DFT results

With HISS, we obtain for a regular Si atom (as a self-trapping site) near the interface of SiO2 on Si(110) (layer: amorphous SiO₂, distance from interface 1: 4.4 Å, bonded atoms: 4 O) (remark: one site in one model; shallow levels aren't counted) a q for all E_F within the Si band gap of 0.00 e.